According to r2SCAN meta-GGA, intermetallic Rb₂CdPb (space group Cmcm) has an average volume per atom of 43.0 Å^3/atom. At the DFT-LDA level, Au5InF8 (space group R-3m) shows an average volume per atom of 14.2 Å^3/atom.